Computed values

| crystal | system | functional | remark | result |
|---|---|---|---|---|
| indium zinc oxide (amorphous, 1 In per 5 Zn) | interstitial H (charge 0; as H on metal; nearest metals Zn at 1.7 Å, Zn at 1.8 Å, Zn at 2.9 Å, Zn at 3.2 Å and Zn at 3.2 Å) | hybrid DFT (HSE06) | not checked against measurements; a learned potential made the glass | negative-U indicator E(q) − [E(q+1) + E(q−1)]/2, positive if this form is never stable, counting only the hydride at -1 2.04 eV |
| indium zinc oxide (amorphous, 5 In per 1 Zn) | O vacancy holding one H (charge 0; as H on metal; the missing O was bonded to 4 In; nearest metals In at 1.8 Å, In at 2.4 Å, In at 2.7 Å, In at 2.7 Å and Zn at 3.4 Å) | hybrid DFT (HSE06) | not checked against measurements; a learned potential made the glass; it may ionize in a larger cell | energy relative to the average of the two neighboring charge states (positive if this form is never stable) 0.93 eV |